Calculated properties

Sc2Co2MnFeGe4 in C222; HSE06 (remark: not the ground state; doubtful: the cells may be in different spin or electronic states, so their differences needn't come from the stated change); formation energy referenced to the I-4m2 phases of ScCoFeGe2 and ScCoMnGe2 -150.4 meV/atom
FrBe2BO3F2 in R32, -1% biaxial strain parallel to (0001); r2SCAN; lowest optical phonon frequency at Γ (imaginary shown as negative) 60.10 cm⁻¹; average high-frequency dielectric constant 2.309; zero-frequency electronic refractive index (directional average) 1.520; extraordinary minus ordinary refractive index -0.055
CsLaLuF7 in Amm2; r2SCAN; static k value 9.5
K2NiCl4 in P4/mmm; r2SCAN; ΔE_f -1.62 eV/atom
AlFeB2O6 in R-3; PBEsol+SOC (remark: not the ground state); magnetic moment 0.50 μ_B/atom
RuNiCu in I4mm; PBEsol; mean atomic volume 11.8 Å³ per atom
Mg3Pd6Ag2Au in C2/m, +0.8% biaxial strain parallel to (001); HSE06; density of states within about 0.4 eV of the Fermi energy 0.213 states/eV per atom; strain energy 1.458 meV/atom; average in-plane stress (tensile positive) 1.799 GPa
CrB-type yttrium monosilicide, uniaxially strained by -0.8% along [100]; r2SCAN; mean atomic volume 21.6 Å³ per atom
Ca2Os2Ge2C in C2/m, applied [010]–[001] shear of +3.6%; PET-OMAD-S (machine-learned potential) (remark: without LO-TO splitting); top zone-centre optical mode 928 cm⁻¹
BaSr2W2O9 in R3m; LDA (remark: doubtful); hole effective mass (harmonic mean over directions) 1.418 m₀
CuAl in Pm-3m, +0.8% biaxial strain parallel to (001); HSE06 (remark: without LO-TO splitting); top zone-centre optical mode 241 cm⁻¹
CsCu2BiCl6 in R-3, uniaxially strained by -3% along [0001]; PBEsol; strain energy 0.521 meV/atom; uniaxial stress (tension positive) -0.148 GPa